Computed values

compound  symmetry  method  remark  result
SrIrSb  Pnma, No. 62  DFT-r2SCAN  -  plasma frequency ωp 3.46 eV; root-mean-square Fermi velocity 4.47 ×10⁵ m/s; product of resistivity and mean free path 19.5 ×10⁻¹⁶ Ω m²; smallest principal plasma frequency 2.84 eV; maximum plasma frequency 4.19 eV; resistivity × MFP along the best axis 14.3 ×10⁻¹⁶ Ω m²
Fr₂LiInAs₂  Ibam, No. 72  r2SCAN+rVV10  -  Vzz at the In nucleus -1.76 ×10²¹ V/m²; η of the EFG at In 0.38; modulus of the indium nuclear quadrupole coupling e²Qq/h 32.9 MHz; highest In NQR frequency 5.42 MHz; Vzz at the As nucleus -12.8 ×10²¹ V/m²; η of the EFG at As 0.13
RaSrPb₂O₆  Pmc2₁, No. 26  r2SCAN shifted to the HSE06 gap  -  zero-frequency electronic refractive index 2.53; optical dielectric constant 6.38; refractive index n (λ = 589 nm) 2.48; optical anisotropy Δn in the long-wavelength limit 0.021; birefringence (λ = 589 nm) 0.104; E_onset (direct absorption, α = 1/μm) 1.27 eV
Sc6IrAg5  Cmmm  DFT-r2SCAN  -  reflectance trough wavelength 490 nm; R at the reflectance dip 31 %
NaSm₂CuS₄  Cmcm, No. 63  DFT-r2SCAN  -  splitting of the top two valence bands 0.04 eV
AuTiF₆  C2/m, No. 12  r2SCAN+U+rVV10  elastically unstable  calculated density 5.50 g/cm^3
LiTlPaCl₆  P-31c, No. 163  r2SCAN+rVV10  -  minimum lithium–chlorine bond distance d_min 2.58 Å; minimum protactinium–chlorine bond distance d_min 2.65 Å; minimum thallium–chlorine bond distance d_min 3.15 Å
Sr₄BiTe₃  Pm-3m, No. 221  r2SCAN+rVV10  -  elastic stiffness constant C11 82.3 GPa; elastic stiffness constant C12 9.7 GPa; elastic stiffness constant C44 9.3 GPa
trigonal FeGa₂S₄  -  r2SCAN+rVV10 shifted to the HSE06 gap  -  ordinary-ray index of refraction at a wavelength of 589 nm 2.07; refractive index along the c axis at 589 nm 2.74
HfMnAu4  P4/mmm  DFT-r2SCAN  -  saturation magnetisation μ_0M_s 0.46 T; degree of spin polarisation at the Fermi energy 26 %
Rb₂K₂ZnAs₂  R-3m, No. 166  r2SCAN+rVV10  -  average volume per atom 37.6 Å³/atom
La₄RuGe₃  Pmm2, No. 25  DFT-r2SCAN  -  plasma frequency ωp 1.76 eV; root-mean-square Fermi velocity 2.53 ×10⁵ m/s; product of resistivity and mean free path 43.1 ×10⁻¹⁶ Ω m²; smallest principal plasma frequency 0.75 eV; maximum plasma frequency 2.25 eV; resistivity × MFP along the best axis 28.8 ×10⁻¹⁶ Ω m²
RhPt₂Ag  P4/mmm, No. 123  DFT-r2SCAN  -  theoretical electronic band gap Eg with SOC included 0.00 eV
LiCo₂F₆  P4₂nm, No. 102  r2SCAN+U  -  effective mass of holes in the a–b plane 17 m_0
La₂U₂Se₇  Imm2, No. 44  r2SCAN+rVV10  -  Vzz at the La nucleus 10.5 ×10²¹ V/m²; η of the EFG at La 0.44; modulus of the lanthanum nuclear quadrupole coupling e²Qq/h 52.5 MHz; highest La NQR frequency 11.0 MHz
CaY2Ni4Al2  C2/m  DFT-r2SCAN  -  plasma frequency ωp 3.41 eV; root-mean-square Fermi velocity 3.69 ×10⁵ m/s; product of resistivity and mean free path 17.1 ×10⁻¹⁶ Ω m²; smallest principal plasma frequency 2.38 eV; maximum plasma frequency 4.57 eV; resistivity × MFP along the best axis 10.6 ×10⁻¹⁶ Ω m²